CuSbTe (space group #62), Mn_Cu, on 1 of 8 sublattice sites | HSE06 (remark: doubtful: the moment doesn't fit the electron count, so bands are partly filled on this k-mesh) | calculated energy separation between the highest filled and lowest empty states: 0.000 eV | net spin magnetization integrated over the cell: 4.5 Bohr magnetons | maximum spin magnetic moment on a single atom: 4.380 Bohr magnetons
Ge11Sn (space group #6), P_Ge (site 1 of 11), on 1 of 44 sublattice sites | optB86b-vdW (remark: doubtful) | electronic density of states near the Fermi level (within about 0.4 eV): 0.111 states/eV per atom
CoSe2Zr6 (space group #157), H_i[0], 27 atoms/cell | mBEEF | electronic density of states near the Fermi level (within about 0.4 eV): 0.632 states/eV per atom
ordered Cd0.2Zn0.8Te (space group #82) | HSE06 | ΔE_f: -0.61 eV per atom